Calculated properties

Formula  Symmetry  Case  Method  Remark  Result
tetragonal Cs₂TiWN₄  I4̄  -  r2SCAN+SOC  -  volume 20.2 Å^3/atom
monoclinic NaLiInGaS₄  C2  -  MACE-MPA-0 (machine-learned potential)  -  bulk modulus B0 35 GPa
triclinic MnTiF₆  P1̄  -  PBEsol  -  volume 14.5 Å^3/atom
ZrSiTe  -  two-dimensional crystal, uniaxial strain εxx = +2%, x ∥ shortest lattice vector  HSE03  doubtful  work function φ 5.21 eV
Si2CN4  Aea2  -1% uniaxial strain along [010]  PBEsol  -  average electron effective mass 1.04 m0
orthorhombic RuC  Immm  constrained to the RuB lattice  optB88-vdW  -  DOS near EF (about ±0.2 eV) 0.870 states/eV per atom; ⟨vF⟩ 3.320 10⁵ m/s
NbW4Co5  P4/mmm  -  r2SCAN-L  -  volume 13.4 Å^3/atom
orthorhombic Ag₂Zn₅Al  Pbam  +1% (010) biaxial strain  r2SCAN-L  -  DOS near EF (about ±0.4 eV) 0.302 states/eV per atom
monoclinic Ag₂ZnSiSSe₃  Cm  -2.4% (001) biaxial strain  PET-OMAD-S (machine-learned potential)  -  volume 22.3 Å^3/atom
orthorhombic Ba₃Sn₂Ge₂  Immm  -  PET-OMat-S (machine-learned potential)  without LO-TO splitting  top zone-centre optical mode 167 cm⁻¹
tetragonal Ta₈BP₃  P422  -  HSE06  doubtful: it includes the strain energy of another functional's geometry  formation enthalpy -0.74 eV atom⁻¹
monoclinic Ga₃SiCP₂N  Pm  -  MACE-MPA-0 (machine-learned potential)  -  formation enthalpy -0.12 eV atom⁻¹